First-principles data

BaSrZrNbO6 (space group P-3) by DFT-r2SCAN → formation energy per atom -3.2 eV atom⁻¹